First-principles data

| Compound | Case | Functional | Remark | Result |
|---|---|---|---|---|
| hydroxylated α-cristobalite SiO2(101) (single silanols, 4.9 OH/nm²) | surface O atom (bonded to H and Si, and to Co of the adsorbate; level with the adsorbate-free surface's top heavy atom) beside the adsorbed product of the step O-Co(C5H5)* + H2O2 → O-Co(OOH)* + CpH (earlier: CoCp2 binds at O-H and loses Cp as CpH), coverage 0.61 per nm² | r²SCAN ΔSCF on r²SCAN+rVV10 geometries | its lab check passed, but had no case like this; the product may have lower forms | O 1s core-level binding energy (CLBE, from the surface's pre-adsorption vacuum level, aligned to one measured peak) 539.36 eV; O 1s core-level shift with respect to the substrate line 1.39 eV; initial-state contribution to the O 1s core-level shift relative to the substrate peak 1.11 eV; relaxation contribution to the O 1s chemical shift with respect to the substrate peak 0.28 eV |
| hydroxyl-terminated beta-Ga2O3 (010) surface carrying 5.8 OH/nm² at terminal sites and 5.8 OH/nm² at bridging sites | surface O atom (bonded to H and Ga, and to Ga of the adsorbate; 0.3 Å below the adsorbate-free surface's top heavy atom) beside the adsorbed product of the step O-GaEt2* + H2O → O-GaEt(OH)* + C2H6 (earlier: GaEt3 binds at O-H and loses Et as C2H6), coverage 0.73 per nm² | r²SCAN ΔSCF on r²SCAN+rVV10 geometries | its lab check passed, but had no case like this; the product may have lower forms | O 1s core-level binding energy (CLBE, from the surface's pre-adsorption vacuum level, aligned to one measured peak) 537.88 eV; O 1s core-level shift with respect to the substrate line 2.14 eV; initial-state contribution to the O 1s core-level shift relative to the substrate peak 1.19 eV; relaxation contribution to the O 1s chemical shift with respect to the substrate peak 0.95 eV |
| hydroxyl-covered (0001) face of alpha-Al2O3 bearing 15.3 bridged OH groups per square nanometre | surface O atom (bonded to 2 Al, and to B of the adsorbate; 0.1 Å below the adsorbate-free surface's top heavy atom; one of 2 alike) beside the adsorbed product of the step O-H* + O-BCl2* → (O)2BCl* + HCl (earlier: BCl3 binds at O-H and loses Cl as HCl), coverage 0.73 per nm² | PBEsol ΔSCF on r²SCAN+rVV10 geometries | its lab check passed, but had no case like this; the product may have lower forms | O 1s core-level binding energy (CLBE, from the surface's pre-adsorption vacuum level, aligned to one measured peak) 534.93 eV; O 1s core-level shift with respect to the substrate line 0.59 eV |
| bare (-111) surface of monoclinic HfO2 | surface O atom (bonded to 2 Hf, and to Ta of the adsorbate; 0.1 Å above the adsorbate-free surface's top heavy atom) beside reacted TaF5 (split into F4Ta (on Hf and O) and F (on Hf)), coverage 0.76 per nm² | PBEsol ΔSCF on r²SCAN+rVV10 geometries | its lab check passed, but had no case like this; other products may be lower | O 1s core-level binding energy (CLBE, from the surface's pre-adsorption vacuum level, aligned to one measured peak) 535.99 eV; O 1s core-level shift with respect to the substrate line 0.33 eV |
| surface-hydroxylated m-ZrO2(-111) (4.5 OH_br/nm²) | surface O atom (bonded to H and Zr, and to Hf of the adsorbate; 0.2 Å above the adsorbate-free surface's top heavy atom) beside intact adsorbed Hf(NMe2)4, coverage 0.75 per nm² | r²SCAN ΔSCF on r²SCAN+rVV10 geometries | its lab check passed, but had no case like this; a bond of the surface opens | O 1s core-level binding energy (CLBE, from the surface's pre-adsorption vacuum level, aligned to one measured peak) 536.35 eV; O 1s core-level shift with respect to the substrate line 1.69 eV; initial-state contribution to the O 1s core-level shift relative to the substrate peak 0.74 eV; relaxation contribution to the O 1s chemical shift with respect to the substrate peak 0.95 eV |
| pristine wurtzite ZnO(10-10) | O atom (bonded to Mo) of intact adsorbed MoO2Cl2, coverage 0.75 per nm² | r²SCAN ΔSCF on r²SCAN+rVV10 geometries | its lab check passed, but had no case like this; partly dissociated, with a bond stretched by over 18%; at best metastable, as a reacted form is lower; less sure, as electrons probably drifted into a level that the hole pulls down | O 1s core-level binding energy (CLBE, from the surface's pre-adsorption vacuum level, aligned to one measured peak) 536.49 eV; O 1s core-level shift with respect to the substrate line 1.02 eV; relaxation contribution to the O 1s chemical shift with respect to the substrate peak -0.14 eV |